Calculated properties

Sn₂Mn₃V₃ in #6, at a pressure of 2.5 GPa by AM05 → N(E) within ~0.2 eV of EF 0.848 states/eV per atom, spin polarization ratio near the Fermi energy 5.29 %, largest single-site spin moment (m_max) 1.591 μB
AuSbSe₂ in #156 by GGA-PBEsol (remark: doubtful) → N(E) within ~0.2 eV of EF 0.021 states/eV per atom
ZrCdO₂Se in #123 by DFT-LDA → N(E) within ~0.2 eV of EF 0.224 states/eV per atom
PdPtFe₂ in #65, at a pressure of 6 GPa by GGA-PBEsol → N(E) within ~0.2 eV of EF 0.623 states/eV per atom, Fermi velocity averaged over the Fermi surface 4.472 10⁵ m/s, spin polarization ratio near the Fermi energy -41.19 %, largest single-site spin moment (m_max) 2.797 μB
NiPdPt₂Fe₂ in #8, +1.2% axial strain in the [100] direction by GGA-PBE → N(E) within ~0.2 eV of EF 0.852 states/eV per atom, spin polarization ratio near the Fermi energy -53.57 %, largest single-site spin moment (m_max) 2.967 μB
PdPt₃GeSi₃ in #6, +3% biaxial strain parallel to (010), zero out-of-plane strain by r2SCAN meta-GGA → N(E) within ~0.2 eV of EF 0.265 states/eV per atom
Sn4C3Ge in P-4m2 by GGA-PBE → N(E) within ~0.2 eV of EF 0.165 states/eV per atom
SnAuLi₂ in #216, keeping the Li₂AuGe lattice by GGA-PBEsol → N(E) within ~0.2 eV of EF 0.220 states/eV per atom, Fermi velocity averaged over the Fermi surface 11.42 10⁵ m/s, Hill-averaged shear modulus GH 34.85 GPa, Hill Young's modulus EH 95.73 GPa, stiffness matrix element C11 142.7 GPa, stiffness matrix element C12 117.7 GPa
alpha-MoB by PW91 → N(E) within ~0.2 eV of EF 0.334 states/eV per atom
TiNaNBr in #160, biaxially strained by +2% in the (112̄0) plane by GGA-PBEsol → N(E) within ~0.2 eV of EF 0.381 states/eV per atom, Fermi velocity averaged over the Fermi surface 1.777 10⁵ m/s, spin polarization ratio near the Fermi energy 39.75 %, largest single-site spin moment (m_max) 0.732 μB, energy relative to the unstrained structure 5.634 meV/atom, mean biaxial stress (tension positive) 2.890 GPa
CoIrPAs in Pmm2 by TPSS → N(E) within ~0.2 eV of EF 0.591 states/eV per atom
LuCuSn in P63mc, -0.8% biaxial strain in the (10-10) plane by r2SCAN meta-GGA → N(E) within ~0.2 eV of EF 0.130 states/eV per atom, energy relative to the unstrained structure 1.750 meV/atom, mean biaxial stress (tension positive) -1.364 GPa
ZrNiAl in P-62m by WC → N(E) within ~0.2 eV of EF 0.533 states/eV per atom
ZrSi in Fm-3m by rSCAN → N(E) within ~0.2 eV of EF 0.222 states/eV per atom, Fermi velocity averaged over the Fermi surface 4.639 10⁵ m/s
AlB2-type TiB₂ in #191 by GGA-PBE → N(E) within ~0.2 eV of EF 0.130 states/eV per atom, orientationally averaged unscreened plasma frequency 3.632 eV, Drude plasma frequency for light polarized in the basal plane 3.728 eV, unscreened plasma frequency along c 3.432 eV, mean ρ0 × λ over crystal directions 22.51 10⁻¹⁶ Ω m², basal-plane ρλ 20.78 10⁻¹⁶ Ω m²
bcc Fe in Im-3m, +3% biaxial strain in the (001) plane by r2SCAN meta-GGA → N(E) within ~0.2 eV of EF 0.726 states/eV per atom, Fermi velocity averaged over the Fermi surface 4.476 10⁵ m/s, spin polarization ratio near the Fermi energy -64.97 %, largest single-site spin moment (m_max) 2.687 μB; vs experiment: unstrained Fe (Im-3m): ordered moment 2.2 μB (for Fe, polarized neutron diffraction)